Computed values

When an O atom (neighbours Ga at 1.81 Å (which has 4 O), In at 2.09 Å (6 O), In at 2.14 Å (6 O)) in a-InGaZnO4 model prepared by cooling at 270 K/ps (pristine structure from quench run 6, 1 eV line broadening, absolute energy scale set by the measured peak of ZnO) is calculated with LAK with a full core hole on r2SCAN geometries (remark: such values missed their lab check; a learned potential made the glass), the rising-edge energy at 0.25 Mb in the O K-edge absorption spectrum is 532.24 eV, the intensity-weighted mean energy of the O K-edge absorption (528–548 eV) is 538.43 eV, the energy of the 1st of 3 peaks in the oxygen K-edge X-ray absorption spectrum is 534.5 eV, the energy of the 2nd of 3 peaks in the O K-edge XANES is 536.9 eV and the O K-edge photoabsorption peak location (no. 3 of 3) is 539.4 eV.